Compound; Case; Functional; Remark; Result
aqueous cleavage of the Si-O bond of SiF2-O in the ring SiF2O(SiH2O)3 (a cluster model of SiO2) by water (helped by H3PO4); 3 additional explicit H₂O, etchant at 1 mol L⁻¹, associative reaction path; PBE0-D3(BJ)/SMD//B3LYP-D4; this method missed its lab check; "Gibbs free energy of the reactant complex relative to the separated reactants at 25 °C 23.4 kJ/mol; ΔG of TS1 for Si-O bond formation at 25 °C with respect to the separate reactants 52.4 kJ/mol; Gibbs free energy at 25 °C of adduct intermediate Int1 referenced to the infinitely separated reactants 31.7 kJ/mol; ΔG(TS2, 2 H transfers) vs. separated reactants at 25 °C 42.8 kJ/mol; ΔG(separated reactants → adduct Int2) at 25 °C 32.5 kJ/mol; Gibbs free energy of the third transition state (Si–O cleavage with 2 H transfers) relative to the separated reactants at 25 °C 48.6 kJ/mol"
Si–N bond cleavage by aqueous HF2⁻ in the silicon nitride cluster model SiF3-NH2; 3 additional explicit H₂O, etchant at 1 mol L⁻¹, associative reaction path; r2SCAN-D4/SMD//B3LYP-D4; this method missed its lab check; "Gibbs free energy of the reactant complex relative to the separated reactants at 25 °C 23.1 kJ/mol; Gibbs free energy at 25 °C of adduct intermediate Int1 referenced to the infinitely separated reactants -26.6 kJ/mol; ΔG(TS2, 2 H transfers) vs. separated reactants at 25 °C -23.9 kJ/mol; ΔG(separated reactants → adduct Int2) at 25 °C -50.3 kJ/mol; Gibbs energy ΔG of transition state 3 (silicon–oxygen bond formation) at 25 °C with respect to the reactants at infinite separation -40.2 kJ/mol; ΔG(separated reactants → adduct IM3) at 25 °C -87.1 kJ/mol"